Simulation summary

Within hybrid DFT (HSE06), half-Heusler TiPtGe [#216] (at 5 GPa) is found to have an atomic volume of 17 Å^3/atom.